DFT results

r²SCAN gives the (100) surface of Ti2Ta5 (space group I4/mmm) (6.5 Å film) (remark: doubtful: the cells may differ in a second way, such as a distortion that only some of them made, so their differences needn't come from the stated change) a work function of 3.77 eV.
r²SCAN+SOC gives the (110) surface of Mg3Au2Zn (space group P4/mmm) (11.7 Å film) a density of states within about 0.2 eV of the Fermi level of 0.302 states/eV per atom.
PBEsol gives a (110)-oriented Zr₆N₅ surface (space group C2/m) (9.3 Å slab) a work function of 3.35 eV.
TM gives Ga₄Mn₂Y (space group I4/mmm) a density of states within about 0.2 eV of the Fermi level of 0.640 states/eV per atom, a spin polarisation near the Fermi level of -18.23 % and a largest spin moment on one atom of 2.817 μB.
r²SCAN+D3(BJ)-ATM gives Ga₅InNP₄As (space group R3) a volume of 19.5 Å³ per atom.
HSE06 gives Cd on the Zn site in ZnSrOTe (space group P2₁) (substitution level 1/8) a calculated widest gap near the Fermi level of 2.628 eV and a calculated gap between filled and empty levels of 2.628 eV.
HSE06 gives Y on the Ca site in Ca₂SiS₄ (space group Fddd) (substitution level 1/8) a calculated gap between filled and empty levels of 0.000 eV.
r²SCAN+D3(BJ)-ATM predicts that the (11-20) surface of YGaGe (space group P3m1) (4.1 Å film) has a density of states within about 0.2 eV of the Fermi level of 0.498 states/eV per atom.